Computed values

formula, space group, case, theory, remark, surface energy [J m⁻²]
La24YIn7O48, Cm, (111) surface, DFT (r2SCAN), may be polar, 1.0
PbPt2O4, P-1, (1-10) surface, DFT (r2SCAN), -, 1.2
KNF5, P-1, (1-10) surface, DFT (r2SCAN), perhaps lowered by a distortion, 0.2
Ca2Mg2Ga15, R-3m, (10-11) surface, DFT (r2SCAN), perhaps lowered by a distortion, 0.5
CoIr, P-6m2, (20-21) surface, DFT (r2SCAN), -, 2.5
La2RhAu, P21/m, (11-2) surface, DFT (r2SCAN), -, 0.8
Zr6AlN, R-3, (21-31) surface, DFT (r2SCAN), -, 1.8
ScPdSn, P-62c, (10-10) surface, DFT (r2SCAN), -, 1.3
Nd2CuIn3, P3m1, (0001) surface, DFT (r2SCAN), -, 1.1
L12 Pd3Au, Pm-3m, (110) surface, DFT (r2SCAN), -, 1.6
Hf2CuN, Cmcm, (130) surface, DFT (r2SCAN), -, 2.0
Ag3BiSe4, C2/m, (31-1) surface, r2SCAN+rVV10, -, 0.6